DFT (r2SCAN) gives an In atom (bonded to 6 O; 3.90 Å from the defect) at interstitial H (charge +1; as a hydroxyl; nearest metals Ga at 2.3 Å, Ga at 2.5 Å, In at 3.2 Å, Ga at 3.4 Å and In at 3.5 Å) in InGaZnO4 quenched into the amorphous state at 270 K ps⁻¹ (remark: not checked against measurements; a learned potential made the glass; includes a lasting rearrangement of the glass; without the cell's charged background, about 0.2 eV higher per unit of positive charge; with the core hole its sign may differ) an initial-state In 1s binding energy relative to the average for indium in the defect-free film of 0.54 eV and a change in the atom's initial-state In 1s binding energy on introducing the defect of 0.04 eV.